Computed values

## BeCd2HgS4 in Pm, No. 6
SCAN results
remark: doubtful: it includes the strain energy of another functional's geometry
ΔEf: -0.69 eV/atom

## Sr2BiTaO6 in Pmm2
DFT-PBE results
remark: doubtful: it includes the strain energy of another functional's geometry
ΔEf: -2.44 eV/atom

## Sb4PO4I in C2/m
DFT (r2SCAN) results
ΔEf: -0.81 eV/atom

## ordered Zn0.75Hg0.25Se0.25Te0.75 in R3m, No. 160
revTPSS results
remark: doubtful: it includes the strain energy of another functional's geometry
ΔEf: -0.30 eV/atom

## ordered In0.5Ga0.5Sb in P3m1, No. 156
DFT (LDA) results
remark: doubtful: it includes the strain energy of another functional's geometry
ΔEf: -0.09 eV/atom

## MgPbZnS3 in P3m1, No. 156
PET-MAD-S 1.6 (machine-learned potential) results
ΔEf: -0.98 eV/atom

## HoCoNi8Pb2 in I41/amd
DFT-PBE results
ΔEf: 0.08 eV/atom

## HfGe3O8 in Amm2, No. 38
DFT-PBEsol results
ΔEf: -2.04 eV/atom

## NiRuCl6 in C2, No. 5
DFT (r2SCAN) results
remark: doubtful: it includes the strain energy of another functional's geometry
ΔEf: -0.84 eV/atom

## tin dioxide (SnO2) in P3_221, No. 154
DFT (r2SCAN) results
remark: doubtful: it includes the strain energy of another functional's geometry
ΔEf: -1.44 eV/atom
measured: SnO2 (tetragonal, P42/mnm): formation enthalpy -580.7 kJ/mol (298 K)

## HfSiC2 in P3m1, No. 156, P3m1 chemical order, 38% hetero-pairs
optB88-vdW results
ΔEf: -0.20 eV/atom

## ordered Sn0.3Ge0.1Si0.6 in R3m, No. 160
PET-MAD-S 1.6 (machine-learned potential) results
ΔEf: 0.14 eV/atom

## HfCo2Cu in P3m1, No. 156
DFT-PBE results
remark: doubtful: it includes the strain energy of another functional's geometry
ΔEf: 0.32 eV/atom

## WZrS4 in P-6m2, No. 187
DFT-PBEsol results
remark: doubtful: it includes the strain energy of another functional's geometry
ΔEf: -1.08 eV/atom

## MoReS4 in P-6m2
PET-OMat-S (machine-learned potential) results
remark: doubtful: it includes the strain energy of another functional's geometry
ΔEf: -0.58 eV/atom

## InAl2B3N6 in Amm2, No. 38
PET-OMAD-S+D3(BJ) (machine-learned potential) results
ΔEf: -0.51 eV/atom